Simulation summary

* a-HfO2–crystalline Pd3Zr interface: r²SCAN (remark: a learned potential made the glass; this method failed its lab check) effective work function 4.170 eV
* orthorhombic potassium trisulfide (010)/cubic strontium oxide (100) heterojunction: r²SCAN+rVV10 with HSE06 band edges valence offset (film less substrate) 0.75 eV, conduction offset (film less substrate) -1.66 eV
* β-Al1.5In0.5O3/β-Al1.5In0.25Ga0.25O3 on β-Ga2O3(001): a dielectric-dependent hybrid + SOC (remark: this method failed a lab check: barrier for holes) hole barrier from the first layer into the second 0.057 eV
* lutetium monosilicide contact to silicon (110), with Te segregation: r²SCAN with HSE06 band edges (remark: this method failed its lab check) electron barrier 0.29 eV, hole barrier 0.83 eV